{"formula": "potassium lithium silver fluoride (KLiAgF6)", "sg": "No. 5", "xc": "DFT (r2SCAN)", "atomic volume [Å3/atom]": 15.5}
{"formula": "Fe2As3P", "sg": "No. 6", "xc": "DFT (r2SCAN)", "formation energy [eV/atom]": -0.19}
{"formula": "rubidium iron niobium telluride (RbFeNbTe3)", "sg": "No. 11", "xc": "r2SCAN+rVV10", "plasma frequency [eV]": 0.47, "square root of the mean-square Fermi velocity [×10⁵ m/s]": 2.19, "product of electrical resistivity ρ and carrier mean free path λ [×10⁻¹⁶ Ω m²]": 549, "smallest principal plasma frequency [eV]": 0.18, "ωp,max [eV]": 0.75, "ρλ along the most favorable axis [×10⁻¹⁶ Ω m²]": 234}
{"formula": "AgP4N7", "sg": "No. 31", "xc": "DFT (r2SCAN)", "atomic volume [Å3/atom]": 11.4}
{"formula": "C4H11NO2S", "sg": "No. 31", "xc": "r2SCAN+rVV10", "hole effective mass along the b axis [mₑ]": 0.81, "mh* (∥ a) [mₑ]": 3.2, "mh* along c [mₑ]": 4.1}
{"formula": "Ni4Rh", "sg": "I4/mmm", "xc": "DFT (r2SCAN)", "site-resolved magnetic moment (Rh) [μB]": 0.86}
{"formula": "sodium protactinium plutonium telluride (Na3Pa2PuTe6)", "sg": "No. 12", "xc": "r2SCAN+rVV10", "Pa spin moment magnitude (with SOC) [μB]": 1.23, "Pu spin moment magnitude (with SOC) [μB]": 5.07}
{"formula": "TlAgNpS3", "sg": "Cmcm", "xc": "DFT (r2SCAN)", "atomic volume [Å3/atom]": 25.0}
{"formula": "intermetallic MnFe4", "sg": "No. 87", "xc": "DFT (r2SCAN)", "reflectance dip wavelength [nm]": 440, "dip reflectance [%]": 46}
{"formula": "Ba(BF4)2", "sg": "No. 166", "xc": "DFT (r2SCAN)", "5p-projected electron count per Ba site in the occupied bands": 6.0, "VBM-referenced center of mass of the occupied Ba 5p partial DOS [eV]": -8.47, "2p-projected electron count per B site in the occupied bands": 0.8, "VBM-referenced center of mass of the occupied B 2p partial DOS [eV]": -4.14, "2p-projected electron count per F site in the occupied bands": 5.6, "VBM-referenced center of mass of the occupied F 2p partial DOS [eV]": -1.92}
{"formula": "KGeH", "sg": "No. 11", "xc": "r2SCAN+rVV10", "atomic volume [Å3/atom]": 22.2}
{"formula": "palladium platinum germanide (PdPt6Ge)", "sg": "No. 69", "xc": "DFT (r2SCAN)", "4d-projected electron count per Pd site in the occupied bands": 9.2, "occupied Pd 4d band centre relative to EF [eV]": -3.09, "5d-projected electron count per Pt site in the occupied bands": 9.0, "occupied Pt 5d band centre relative to EF [eV]": -3.29, "4s-projected electron count per Ge site in the occupied bands": 1.5, "occupied Ge 4s band centre relative to EF [eV]": -9.21}
{"formula": "barium zinc germanide (Ba2ZnGe2)", "sg": "No. 12", "xc": "DFT (r2SCAN)", "ρλ along the worst axis [×10⁻¹⁶ Ω m²]": 597}
{"formula": "C14H14Cl4O", "sg": "No. 2", "xc": "r2SCAN+rVV10", "nearest-neighbour C–H distance [Å]": 1.09, "nearest-neighbour C–O distance [Å]": 1.22, "shortest C–C distance [Å]": 1.51, "nearest-neighbour C–Cl distance [Å]": 1.78}
{"formula": "hafnium titanium nickel arsenide (HfTi2Ni4As4)", "sg": "No. 6", "xc": "DFT (r2SCAN)", "stiffness matrix element C11 [GPa]": 222, "stiffness matrix element C12 [GPa]": 103, "stiffness matrix element C13 [GPa]": 97.4, "stiffness matrix element C22 [GPa]": 236, "stiffness matrix element C23 [GPa]": 113, "stiffness matrix element C33 [GPa]": 281}
{"formula": "K4NiAs2", "sg": "R-3m", "xc": "r2SCAN+rVV10", "stiffness matrix element C11 [GPa]": 32.2, "stiffness matrix element C12 [GPa]": 11.9, "stiffness matrix element C13 [GPa]": 8.5, "stiffness matrix element C33 [GPa]": 43.5, "stiffness matrix element C44 [GPa]": 5.0, "stiffness matrix element C14 [GPa]": 1.1}